α-cristobalite SiO2(101) with a single-silanol density of 4.9 nm⁻², band of the bend of OH bonded to Hf and Si (one mode per cell) at the reacting site after the step Ga-O-H* + HfCl4 → Ga-O-HfCl3* + HCl (earlier: GaMe3 binds at O-H and loses Me as CH4, then H2O replaces the grafted group's Me with OH, releasing CH4 (twice)), 1.6 nm² cell | rev-vdW-DF2 (remark: not checked against measurements; the product may have lower forms) | infrared intensity (per cell, field normal to the surface): 67 km/mol